First-principles data

1. PdRuSi (P-62m), -1% biaxial strain in the (0001) plane: PBEsol net spin moment 0.0 μ_B/atom
2. TaNbC2 (C2/m): MACE-MPA-0 (machine-learned potential) minimum optical phonon frequency ω_min at the Γ point (imaginary modes negative) 89.96 cm-1
3. Sc4AlN5 (R-3m): SCAN electron effective mass m* 0.29 m0
4. intermetallic MgPd6Au (P4/mmm, no. 123), +4.5% equibiaxial strain in (110): rSCAN density of states within about 0.2 eV of the Fermi energy 0.944 states/eV per atom